SrAlON (Pca21, #29) by r2SCAN meta-GGA -> mean Bader atomic volume of strontium 17.5 Å3, mean Bader atomic volume of aluminum 3.7 Å3, mean Bader atomic volume of oxygen 17.8 Å3, mean Bader atomic volume of nitrogen 17.8 Å3
La5PtAu2 (Pbam) by r2SCAN meta-GGA -> mean Bader atomic volume of lanthanum 25.9 Å3, mean Bader atomic volume of platinum 35.3 Å3, mean Bader atomic volume of gold 36.8 Å3
La8Y2Mg (C2/m, #12) by r2SCAN meta-GGA -> mean Bader atomic volume of lanthanum 36.5 Å3, mean Bader atomic volume of yttrium 36.1 Å3, mean Bader atomic volume of magnesium 33.0 Å3
Cs2EuF5 (C2/m, #12) by r2SCAN meta-GGA -> mean Bader atomic volume of cesium 35.2 Å3, mean Bader atomic volume of europium 15.3 Å3, mean Bader atomic volume of fluorine 17.5 Å3
Zr5Fe4Co (P4/mmm, #123) by r2SCAN meta-GGA -> mean Bader atomic volume of zirconium 14.4 Å3, mean Bader atomic volume of iron 17.9 Å3, mean Bader atomic volume of cobalt 18.2 Å3
Sc2Ni4GaGe3 (P-4m2, #115) by r2SCAN meta-GGA -> mean Bader atomic volume of scandium 11.5 Å3, mean Bader atomic volume of nickel 14.5 Å3, mean Bader atomic volume of gallium 14.2 Å3, mean Bader atomic volume of germanium 17.4 Å3
ThRu2Ge2 (I4/mmm, #139) by r2SCAN meta-GGA -> mean Bader atomic volume of thorium 21.8 Å3, mean Bader atomic volume of ruthenium 18.4 Å3, mean Bader atomic volume of germanium 16.2 Å3
Mg3AgZn8 (R3m) by r2SCAN meta-GGA -> mean Bader atomic volume of magnesium 6.4 Å3, mean Bader atomic volume of silver 21.4 Å3, mean Bader atomic volume of zinc 18.5 Å3
RbTlCdBr6 (P312, #149) by r²SCAN+rVV10 -> mean Bader atomic volume of rubidium 29.7 Å3, mean Bader atomic volume of thallium 19.6 Å3, mean Bader atomic volume of cadmium 17.0 Å3, mean Bader atomic volume of bromine 40.6 Å3
Ba2Ca6Ir (Fm-3m, #225) by r2SCAN meta-GGA -> mean Bader atomic volume of barium 45.2 Å3, mean Bader atomic volume of calcium 38.3 Å3, mean Bader atomic volume of iridium 70.4 Å3
C6H6AgNO4 (P21/c, #14) by r²SCAN+rVV10 -> mean Bader atomic volume of silver 18.6 Å3, mean Bader atomic volume of carbon 8.8 Å3, mean Bader atomic volume of oxygen 15.6 Å3, mean Bader atomic volume of nitrogen 9.0 Å3, mean Bader atomic volume of hydrogen 4.3 Å3
ferrous pyrophosphate (Fe2P2O7) (C2/m, #12) by r²SCAN+U -> mean Bader atomic volume of iron 10.5 Å3, mean Bader atomic volume of phosphorus 2.7 Å3, mean Bader atomic volume of oxygen 13.7 Å3